Formula  Symmetry  System  Functional  Remark  Defect formation energy [eV]
antifluorite K2PtCl6  Fm-3m  neutral Pt vacancy, 36-atom cell, from the pure elements  MACE-MPA-0 (machine-learned potential)  -  6.25
Co3NiSi8  I4/mmm  neutral Co interstitial, 24-atom cell, from the pure elements  GGA-PBEsol  -  -0.42
zinc-blende gallium monophosphide  F-43m  neutral missing P atom (VP), 32-atom supercell, Ga-rich conditions  GGA-PBE  doubtful: it includes the strain energy of another functional's geometry  2.41
ordered AlP0.75Sb0.25  Cm  neutral antisite P on the Al sublattice (PAl) (site 4 of 4), pure-element reservoirs, 32-atom supercell  LAK  doubtful: it includes the strain energy of another functional's geometry  3.68
MnSe (manganese monoselenide)  R-3m  neutral antisite Mn on the Se sublattice (MnSe), 28-atom supercell, Se-rich conditions  GGA-PBE  doubtful  3.85
InAl3N4  P3m1  neutral In vacancy, 32-atom cell, from the pure elements  SCAN  doubtful: it includes the strain energy of another functional's geometry  5.24
A15 Nb3Ir  -  neutral C interstitial (C_i), 32-atom supercell, Nb-rich conditions  GGA-PBEsol  -  1.82
BaMg2Bi2 intermetallic  P-3m1  neutral F interstitial (F_i), (0001) biaxial strain ε = +1.5%, 30-atom cell, relative to the pure elements  PBE+D3  doubtful: it includes the strain energy of another functional's geometry  -3.88
TiSiC2  P3m1  neutral Ti vacancy (site 1 of 3), 36-atom cell, from the pure elements  GGA-PBE  doubtful: it includes the strain energy of another functional's geometry  7.76
iridium platinum palladium silicide (Ir2PtPdSi4)  Pm  neutral missing Pt atom (VPt), pure-element reservoirs, 32-atom supercell  PET-MAD-S 1.6 (machine-learned potential)  -  2.39
GeSi2N4  Pm  neutral missing N atom (VN) (site 2 of 8), pure-element reservoirs, 28-atom supercell  GGA-PBEsol  -  3.66
LuScSi2O7  C2  neutral missing O atom (VO) (site 4 of 4), pure-element reservoirs, 33-atom supercell  LAK  doubtful: it includes the strain energy of another functional's geometry  6.41
tantalum molybdenum carbide (TaMoC2)  P-6m2  neutral missing Mo atom (VMo), pure-element reservoirs, 36-atom supercell  GGA-PBEsol  -  6.16
NbWS3Se  P3m1  neutral missing S atom (VS) (site 1 of 3), pure-element reservoirs, 24-atom supercell  r2SCAN meta-GGA  doubtful: it includes the strain energy of another functional's geometry  3.52
titanium tantalum vanadium silicide (Ti2TaVSi4)  Pmm2  neutral missing Ta atom (Va_Ta), pure-element reservoirs, 32-atom supercell  GGA-PBE  -  1.58
NiSi3P4  I-42m  neutral Li interstitial (Li_i), pure-element reservoirs, 32-atom supercell  GGA-PBE  doubtful: it includes the strain energy of another functional's geometry  0.80